DFT results

| Crystal | Symmetry | Functional | Computed band gap Eg [eV] |
|---|---|---|---|
| Sc₃NiGa₂Al₃ | P6̄2m, no. 189 | r2SCAN meta-GGA | 0.0 |